First-principles data

## hexagonal MnNiGa in P63/mmc, transition: Curie
r²SCAN results
energy of disordered spins above the order: 75 meV per spin
share of their size that disordered spins keep: 100 %
change of pressure as the spins disorder: 0.0 GPa

## L12 FePd3, transition: Curie
r²SCAN results
energy of disordered spins above the order: 107 meV per spin
share of their size that disordered spins keep: 101 %
change of pressure as the spins disorder: 0.1 GPa